{"formula": "BiInSb4Te9", "sg": "#8", "case": "two-dimensional structure, N = 2 layers", "xc": "PET-MAD-S 1.6+D3(BJ) (machine-learned potential)", "cleavage energy [J/m2]": 0.4}
{"formula": "Br2Ni", "sg": "#166", "case": "two-dimensional structure, 1L", "xc": "DFT-LDA", "cleavage energy [J/m2]": 0.2}
{"formula": "Sb2Te3", "sg": "#62", "case": "two-dimensional structure, 1L", "xc": "MACE-MPA-0+D3(BJ) (machine-learned potential)", "cleavage energy [J/m2]": 0.5}
{"formula": "epsilon-GaTe", "case": "two-dimensional structure, N = 3 layers", "xc": "PET-OMat-S+D3(BJ) (machine-learned potential)", "cleavage energy [J/m2]": 0.3}
{"formula": "Bi4GeSnTe8", "sg": "#8", "case": "two-dimensional structure, 1L", "xc": "SevenNet-l3i5+D3(BJ) (machine-learned potential)", "cleavage energy [J/m2]": 0.5}
{"formula": "SbScSeTe2", "sg": "#160", "case": "two-dimensional structure, N = 3 layers", "xc": "PBE+D3(BJ)", "cleavage energy [J/m2]": 0.8}
{"formula": "Bi2GeTe4", "sg": "#166", "case": "two-dimensional structure, N = 2 layers", "xc": "DFT-LDA", "cleavage energy [J/m2]": 0.3}
{"formula": "BiSbSeTe2", "sg": "#10", "case": "two-dimensional structure, N = 2 layers", "xc": "rev-vdW-DF2", "remark": "doubtful: the k-mesh, or the interpolation on it, may be too coarse", "cleavage energy [J/m2]": 0.3}
{"formula": "HfSSe", "sg": "#156", "case": "two-dimensional structure, N = 2 layers", "xc": "PBE+D3(BJ)", "cleavage energy [J/m2]": 0.4}
{"formula": "Ga2SeS", "sg": "P3m1", "case": "sheet, 1 layer", "xc": "PBE+D3(BJ)", "cleavage energy [J/m2]": 0.3}
{"formula": "SSeSn", "sg": "#10", "case": "two-dimensional structure, 1L", "xc": "PBE+D3(BJ)", "cleavage energy [J/m2]": 0.3}
{"formula": "Zn3SiSe", "sg": "P3m1", "case": "sheet, 2 layers", "xc": "rev-vdW-DF2", "cleavage energy [J/m2]": 0.4}